Task: estimate the HSE06+D3(BJ) result for an As atom occupying a Se lattice site (site 2 of 4) in Ga₃In₅Te₄Se₄ (space group P3m1, trigonal) (1 in 12) (remark: doubtful: it includes the strain energy of another functional's geometry).
Answer: substitution energy 1.42 eV

Task: estimate the BEEF-vdW result for a Pb atom occupying an In lattice site in InZrSc (space group P6₃/mmc, hexagonal) (1 in 12) (remark: doubtful: it includes the strain energy of another functional's geometry).
Answer: substitution energy 0.05 eV

Task: estimate the DFT (r2SCAN) result for a P atom occupying a S lattice site (site 2 of 3) in ZnSr₂S₃ (space group Pnma, orthorhombic) (1 in 24).
Answer: substitution energy 3.21 eV

Task: estimate the hybrid DFT (HSE06) result for a Ta atom occupying a Ca lattice site (8-fold site) in Ir₂Ca₃Si₄ (space group C2/m, monoclinic) (1 in 9).
Answer: substitution energy 1.67 eV